First-principles data

formula	system	method	remark	result
substitutional Ga on an Hf site near the amorphous HfO₂/amorphous InGa₃Zn₂O₈ interface	6.1 Å into the amorphous HfO2 from interface 1, at a site bonded to 7 O	HSE06	one site in one model; includes a wider rearrangement of the stack; involves a charge at which the stack's own anions bond to each other; this method missed its lab check; includes rebonding	vertical defect level above the valence band edge of amorphous InGa₃Zn₂O₈, charge state +2 to +1 3.14 eV; E(q = +1, geometry of q = +2) − E(q = +1, relaxed geometry) 1.69 eV; ΔQ = (Σ m_i ΔR_i²)^½ between charge states +2 and +1 7.2 amu^½ Å
substitutional N on an O site near the amorphous Al₂O₃/amorphous InGa₃Zn₂O₈ interface	0.7 Å into the amorphous Al2O3 from interface 1, at a site bonded to 3 Al	HSE06	one site in one model; a metastable level; the glass itself may hold the carrier; a lower electronic state wasn't relaxed; includes a wider rearrangement of the stack; its depth differs with its charge; this method missed its lab check; includes rebonding	vertical defect level above the valence band edge of amorphous InGa₃Zn₂O₈, charge state +3 to +2 3.12 eV; E(q = +2, geometry of q = +3) − E(q = +2, relaxed geometry) 2.39 eV; ΔQ = (Σ m_i ΔR_i²)^½ between charge states +3 and +2 11.9 amu^½ Å